## monoclinic HfO2(-111) hydroxylated to 2.3 terminal OH/nm² and 2.3 bridging OH/nm², reaction O-H* + ZrBr4 → O-ZrBr3* + HBr (first ligand exchange), A_cell = 1.31 nm²
transition-state theory on r²SCAN+rVV10 results
remark: this method missed its lab check on barriers; a barrierless path may exist; a higher saddle may lie on the way; a lower path may exist; other bonds change too; the products lie above the transition state
log10 surface reaction rate constant (s⁻¹, from the adsorbed state, 100 °C): -3.9
log10 surface reaction rate constant (s⁻¹, from the adsorbed state, 200 °C): -0.2
log10 surface reaction rate constant (s⁻¹, from the adsorbed state, 300 °C): 2.2
log10 surface reaction rate constant (s⁻¹, from the adsorbed state, 400 °C): 3.9

## WF6 adsorbed on the hydroxylated monoclinic ZrO2 (001) surface (7.5 bridging OH/nm²), intact molecule, surface coverage 0.93 nm^-2
ωB97M-V//r²SCAN+rVV10 results
remark: not checked against measurements; at best metastable, as a reacted form is lower in r2SCAN+rVV10
energy of adsorption, negative when adsorption is favorable: -1.62 eV

## hafnium mononitride (space group Fm-3m), unsupported (111) film with a thickness of 1.69 nm, made, 13-atomic-layer slab, Hf termination on both surfaces, 300 K, current ∥ [1-21]
PBEsol + non-self-consistent spin-orbit coupling on rescaled r²SCAN geometries results
remark: not checked against measurements; functionals differ widely on its moments
ballistic-limit G/W (chemical potential shift Δμ = -0.2 eV): 15.1 G₀/nm
ballistic-limit G/W (chemical potential shift Δμ = -0.1 eV): 16.3 G₀/nm
ballistic-limit G/W (chemical potential shift Δμ = +0.1 eV): 17.5 G₀/nm
ballistic-limit G/W (chemical potential shift Δμ = +0.2 eV): 15.6 G₀/nm

## ordered Sc0.125Al0.875N (space group Cm), point defect K_Al, alloy with ordered site occupancy, 2a crystallographic site with 4 adjacent nitrogen atoms, 1.91 Å away on average
DD-RSH-CAM results
minimum K–N interatomic distance in charge state -1: 2.34 Å
off-center displacement of K (charge state -1): 0.21 Å
minimum K–N interatomic distance in charge state -2: 2.38 Å
off-center displacement of K (charge state -2): 0.10 Å

## Si0.5Ge0.5(100)-(2×1), with one H on each dimer atom, C atom (in C12H15Ru; bonded to H, 2 C and Ru; one of 7 alike) of reacted (benzene)(1,3-cyclohexadiene)ruthenium (turned into C12H15Ru (with H from the slab, on Si)), coverage 0.82 per nm²
PBEsol ΔSCF on r²SCAN+rVV10 geometries results
remark: not checked against measurements; one random arrangement of the alloy; other products may be lower
core-level C 1s binding-energy shift (relative to C bonded to H, 2 C and Ru in gaseous Ru(C6H6)(chd), a weighted mean over 10 such atoms): -0.56 eV

## nitrogen-on-oxygen substitutional defect in amorphous indium-gallium-zinc oxide (In:Ga:Zn molar ratio of 3:1:1), on O site, pre-defect bond distances to Zn/In/In = 1.92/2.06/2.08 Å
r²SCAN results
remark: a learned potential made the glass; not checked against measurements, and a related check on crystals missed; a single hole may be bound too weakly; one site in one model; includes a lasting rearrangement of the glass
(1+/0) CTL below the CBM: 0.24 eV
(1+/0) CTL above the VBM: 0.86 eV

## Ga dangling bond (backed by three N) with the Ga replaced by Mg, near the interface of SiO2 on the polar faces of Al0.25Ga0.75N, in Al0.25Ga0.75N, 0.6 Å from the metal-polar Al0.25Ga0.75N(0001)/SiO2 interface (no. 1)
HISS results
remark: one site in one model; includes a wider rearrangement of the stack; a broken-symmetry spin state; its depth differs with its charge; the same calculation in HSE06 missed its lab check
defect transition level (+2/0) above EV of Al0.25Ga0.75N: 0.43 eV

## acetic acid adsorbed on bare 4H-SiC(11-20), coverage 0.93 per nm², intact
HSE06-D3//r²SCAN+rVV10 results
remark: the same calculation in r2SCAN+rVV10 missed its lab check; at best metastable, as a reacted form is lower in r2SCAN+rVV10
energy of adsorption, negative when adsorption is favorable: -2.34 eV